First-principles data

ordered MgS0.8Se0.2 (No. 160) by HSE03 (remark: without LO-TO splitting) => highest zone-center phonon 408 cm⁻¹
Ca3AlO (No. 221), [110] axis strained uniaxially by +1% by HSE06 (remark: doubtful: the k-mesh, or the interpolation on it, may be too coarse; without LO-TO splitting) => highest zone-center phonon 285 cm⁻¹
Cd2PbSe2S2 (No. 42) by PET-OMAD-S (machine-learned potential) (remark: without LO-TO splitting) => highest zone-center phonon 283 cm⁻¹
LaCuOS (lanthanum copper oxysulfide) (No. 129) by PBEsol (remark: without LO-TO splitting) => highest zone-center phonon 464 cm⁻¹
orthorhombic mercury monoxide, biaxial ε∥ = -1%, (001) plane by r2SCAN+D3(BJ) (remark: without LO-TO splitting) => highest zone-center phonon 588 cm⁻¹
ordered Sn0.25Si0.75 (No. 115), P = 0.5 GPa by GFN1-xTB (tight binding) (remark: without LO-TO splitting) => highest zone-center phonon 461 cm⁻¹
PbZn4S4Te (No. 160) by PET-MAD-S 1.6 (machine-learned potential) (remark: without LO-TO splitting) => highest zone-center phonon 327 cm⁻¹
MoV4 (No. 87) by PBEsol (remark: without LO-TO splitting) => highest zone-center phonon 272 cm⁻¹
Pd3HfSe5 (No. 146) by MACE-MPA-0 (machine-learned potential) (remark: without LO-TO splitting) => highest zone-center phonon 186 cm⁻¹
GaPbO3 (P-31m), on the lattice of AlPbO3 by r²SCAN (remark: without LO-TO splitting) => highest zone-center phonon 712 cm⁻¹
YTlSTe (No. 160) by r²SCAN (remark: without LO-TO splitting) => highest zone-center phonon 219 cm⁻¹
K2NiF4-type dibarium stannate by optB88-vdW (remark: without LO-TO splitting) => highest zone-center phonon 590 cm⁻¹